DFT results

Calculations on an isolated slab with 6 metal-atom layers built from bulk P42/nmc ZrO$_{2}$ in the (110) orientation (indexed with a = 3.6 Å, b = 3.6 Å, c = 5.2 Å, coverage of 4 H$_{2}$O per 26 Å² on each surface) with HSE06 on r2SCAN+rVV10 geometries (remark: not checked against measurements) yield an E$_{rel}$ w.r.t. monoclinic P21/c bulk and H$_{2}$O(g) at 0 K of -116.4 meV per cation and a ΔE$_{bulk}$ of the parent phase relative to the m-phase (P21/c) of 95.3 meV per cation. With one-shot HSE06 on r2SCAN+rVV10 orbitals and geometries, we obtain for a freestanding HfO$_{2}$ membrane with (110) faces and 8 cation layers, derived from the monoclinic P21/c polymorph (H$_{2}$O coverage of 3 per 38 Å² on each side) (remark: not checked against measurements) an E$_{rel}$ w.r.t. monoclinic P21/c bulk and H$_{2}$O(g) at 0 K of -63.8 meV per cation. With one-shot HSE06 on r2SCAN+rVV10 orbitals and geometries, we obtain for a slab model of the antipolar orthorhombic Pbca Hf$_{0.5}$Zr$_{0.5}$O$_{2}$ (211) surface (free-standing, 5 cation layers) (Miller indices referred to a 10.0 × 5.2 × 5.1 Å cell, alternating Hf and Zr planes, 4 H$_{2}$O adsorbed per 90 Å² cell on each surface) (remark: not checked against measurements) an E$_{rel}$ w.r.t. monoclinic P21/c bulk and H$_{2}$O(g) at 0 K of 156.7 meV per cation and a ΔE$_{bulk}$ of the parent phase relative to the m-phase (P21/c) of 54.8 meV per cation.